Calculated properties

formula	symmetry	system	theory	result
trigonal WMo2N3	P-3m1, #164	-1% uniaxial strain along [0001]	DFT-PBE	mean density of states in a window of roughly ±0.4 eV centred on EF 0.468 states/eV per atom
Zr5CuPb3	P63/mcm	at 0.5 GPa	DFT-PBE	frequency of the lowest Γ-point optical mode (negative values denote imaginary frequencies) 40.11 1/cm